Calculated properties

When MoO2Br2 adsorbed on a full inhibitor layer of acetic acid (bound by AcOH + OH* → C2H3O2* + H2O; 3.4 per nm²) on amorphous SiO2 with 4.1 OH per nm² (1.45 nm² cell) is calculated with r2SCAN+rVV10 (remark: one patch of a glass that a learned potential made; the slab has a lower form), the shortest distance from the molecule's Mo to an inhibitor's O is 2.32 Å, the height of the precursor's Mo above the undisturbed layer's top heavy atom is -0.3 Å and the net Bader charge of the adsorbed molecule is -0.02 e.